With HSE06@PBE, we obtain for selenium replacing tellurium (site 3 of 3) in trigonal ordered MgS₀.₂₅Te₀.₇₅ in P3m1, no. 156 (substitution level 1/12) a calculated gap between filled and empty levels of 2.558 eV.
With DFT (PBEsol), we obtain for orthorhombic In₃P₂Sb (010) in Imm2, no. 44 (film thickness 19.3 Å) a calculated smallest direct gap of 0.313 eV.
With RPBE, we obtain for gallium replacing silicon (site 2 of 4) in monoclinic PdTiZr₂Si₄ in Pm, no. 6 (doped with 6.25% gallium) a density of states within about 0.4 eV of the Fermi level of 0.552 states/eV per atom.
Calculations on orthorhombic VTi₃O₈ in Cmmm, no. 65 with DFT (PBEsol) yield a largest spin moment on one atom of 0.657 μB.